DFT results

With GGA-PBEsol, we obtain for HfZr2AlC4 (Pmmm) a DOS within ~0.4 eV of E_F of 0.362 states/eV per atom. With rev-vdW-DF2, we obtain for W4S4Se3Te (Pm, No. 6) a computed max. energy gap near E_F of 0.860 eV and a computed HOMO-LUMO energy gap ΔE_HL of 0.860 eV. With r2SCAN+rVV10, we obtain for NiCo(11-20) surface (R-3m, No. 166) (slab thickness = 4.9 Å) a workfunction of 4.54 eV. Calculations on a neutral Se vacancy (site 2 of 3) in ZrPtSe3Te (P3m1) (24-atom cell) with PBE+D3(BJ) yield a DOS within ~0.4 eV of E_F of 0.311 states/eV per atom. With HSE06@PBE, we obtain for a two-dimensional structure of H2P2ZrO6 (P-3m1, No. 164) (2-layer stack) an ionisation energy of 7.90 eV. With GGA-PBEsol, we obtain for a (100)-oriented surface of HZO (HfZrO4) (I-4m2, No. 119) (slab thickness = 4.0 Å) a specific surface energy of 0.91 J/m^2. Calculations on Sc9B3InSn2 (P-3m1, No. 164) with GGA-PBEsol yield a V/N of 19.6 Å³ per atom. Calculations on the Ga_Sn defect in CdSnPBi (R3m, No. 160) (1-in-7 replacement) with GGA-PBE yield a lattice constant a of 4.446 Å, a c-axis length of 22.38 Å, a mean dopant–nearest-neighbour distance of 2.324 Å and a ΔV_atom/V_atom of -1.743 %. With r2SCAN+D3(BJ), we obtain for a two-dimensional structure of Mo2WTaS8 (Cm, No. 8) (1-layer) a workfunction of 5.89 eV. Calculations on In4As3Sb (P3m1) with r²SCAN yield a computed E_gap of 0.00 eV. With GGA-PBE, we obtain for a (001)-oriented film of palladium (Pd) (thickness ~14 Å, Cu replacing the outermost Pd atoms) a nearest-neighbor distance averaged over all atoms of 2.680 Å, a z_max − z_min of the atomic positions of 11.33 Å and a distance from a substituted site to the nearest host atom in the film of 2.599 Å. Calculations on fcc scandium(111) surface (slab thickness = 5.4 Å) with r²SCAN yield a workfunction of 3.57 eV. Experiment gives Sc (phase not stated) a work function of 3.5 eV (polycrystal, preferred literature value). Calculations on ZnCdTe2(11-20) surface (R3m, No. 160) (slab thickness = 8.8 Å) with PET-MAD-S 1.6 (machine-learned potential) yield a specific surface energy of 0.28 J/m^2. With PET-MAD-S 1.6+D3(BJ) (machine-learned potential), we obtain for the P_Se defect in cubic cadmium selenide (F-43m, No. 216) (1-in-16 replacement) a substitutional energy of 1.86 eV. Calculations on the V_Pt[0] defect in Pt2HfSe6 (P-3m1, No. 164) (36-atom supercell, referenced to the pure elements) with PBE+D3(BJ) yield an E_form of 3.18 eV. With GGA-PBEsol, we obtain for hcp rhenium(11-20) surface (P6_3/mmc, No. 194) (slab thickness = 4.1 Å) a specific surface energy of 3.72 J/m^2. Calculations on PdCo (Pmmm, No. 47) with MEAM (force field) (remark: doubtful: it relaxed to a cell whose proportions differ from the given one's by over 8%) yield a V/N of 13.0 Å³ per atom. Calculations on a (100)-oriented surface of lithium thiophosphate (Li3PS4) (I-42m, No. 121) (slab thickness = 13.9 Å) with GGA-PBEsol yield a specific surface energy of 0.49 J/m^2. With r²SCAN, we obtain for the (100) surface of LaNi2Ge2 (I4/mmm) (8.3 Å film) (remark: doubtful: it includes the strain energy of another functional's geometry) a specific surface energy of 1.33 J/m^2. Calculations on the (100) surface of PbSrNb2O6 (I-42m) (5.7 Å film) with r²SCAN (remark: doubtful: the average over energy may be far from the value at the Fermi level itself, and can even change the other way) yield a DOS within ~0.2 eV of E_F of 0.224 states/eV per atom. With HSE, we obtain for a neutral C vacancy in a sheet of GeC (32-atom cell) a computed HOMO-LUMO energy gap ΔE_HL of 1.105 eV. With HSE, we obtain for a (010)-oriented surface of scandium tantalate (ScTaO4) (P-1, No. 2) (slab thickness = 10.2 Å) a CBM depth below vacuum of 1.17 eV. Calculations on PbSnK8I12 (P2/m, No. 10) with GGA-PBE yield a m_e* of 0.80 m0. With r²SCAN, we obtain for NbTiSi4 (F222, No. 22) a V/N of 14.3 Å³ per atom. With PET-OMAD-S (machine-learned potential), we obtain for a neutral Se vacancy (next to 1 Al) in LiLu4AlSe8 (F-43m) (28-atom cell, from the pure elements) an E_form of 3.27 eV. With GGA-PBEsol, we obtain for the Al_Si defect (site 2 of 2) in ZrHfSi2O8 (I-4m2, No. 119) (1-in-6 replacement) a lattice constant a of 6.613 Å, a c-axis length of 6.042 Å, an average distance from the dopant site to its 4 nearest neighbors of 1.740 Å and a ΔV_atom/V_atom of 1.102 %. With rVV10, we obtain for a two-dimensional structure of CuSnO2 (Cm, No. 8) (1-layer) a workfunction of 4.53 eV. With optB88-vdW, we obtain for AlAg(11-20) surface (R-3m, No. 166) (slab thickness = 8.8 Å) a specific surface energy of 0.88 J/m^2. With DFT-LDA, we obtain for Sn2SeS3 (P1, No. 1) a m_e* of 0.21 m0. Calculations on a sheet of Al4InGaTe3Se3 with revPBE (remark: doubtful: it includes the strain energy of another functional's geometry) yield a mixing energy relative to isostructural In5GaTe3Se3 and Al5GaTe3Se3 sheets of -3.866 meV atom⁻¹. Calculations on the V_Ti[0] defect in Ti3ZrN4 (Pm-3m, No. 221) (32-atom supercell) with GGA-PBE yield a DOS within ~0.4 eV of E_F of 0.413 states/eV per atom. Calculations on Al substituting for Cd in CdCr2Se4 (I41/amd) (1 in 4) with r²SCAN (remark: doubtful: the moment doesn't fit the electron count, so bands are partly filled on this k-mesh) yield a computed max. energy gap near E_F of 0.739 eV and a computed HOMO-LUMO energy gap ΔE_HL of 0.000 eV. Experimentally, undoped CdCr2Se4 (spinel, Fd-3m) has a band gap of 1.32 eV.